Computed values

At the r2SCAN+rVV10 level, the band of the Si-Cl stretch of Cl bonded to Si (mixed with the motion of the slab's own bonds; one mode per cell) at the reacting site before the step Cl* + H* → HCl(g) (with both atoms from the first of two neighbouring top atoms that aren't dimerised (SiH-Cl and SiH-H); each site atom also has an outer H) on Si (001) (2×1 phase, H-capped elsewhere) (supercell cross-section 2.4 nm²) (remark: not checked against measurements; this method's intensities are noisy on Si and Ge, and weak ones by twofold or more) shows an integrated IR absorption intensity per cell, polarised along the surface normal of 24 km/mol.
At the GGA-PBEsol level, the band of the bend of OH bonded to Si (mixed with the motion of the slab's own bonds; the higher in wavenumber of 2 such; one mode per cell) at the reacting site before the step O-H* + Si(nPr)Cl3 → O-SiCl3* + C3H8 on (101)-oriented alpha-cristobalite SiO$_2$ with 4.9 Q3 Si-OH surface sites per nm² (supercell cross-section 1.6 nm²) (remark: not checked against measurements; rough, from few k-points) shows an in-plane IR intensity per cell (x + y) of 100 km/mol.